{"compound": "ZrCu2P2", "space_group": "P-3m1", "method": "HSEsol", "calculated band gap E_g [eV]": 0.00}